DFT results

Crystal  Symmetry  Method  Result
Ta6C5  C2/m  r2SCAN  density 14.45 g/cm³; formation energy ΔE_cp relative to the most competing phases -11 meV per atom; crystal binding energy relative to isolated atoms 8.52 eV/atom; electronic DOS g(E_F) 0.30 per eV per atom
Fe2GeO5  P-1  r²SCAN+U  net moment per magnetic atom from an unconstrained noncollinear calculation 0.00 Bohr magnetons